How well do first-principles methods describe (NH4)2CuCl4·2H2O (P42/mnm)?

Density: measured: 1.993 g/cm³ (298 K); 1.98 g/cm³ (tetragonal); 1.99 g/cm³ (tetragonal, 298 K) | calculated: r2SCAN+rVV10 2.13 g/cm³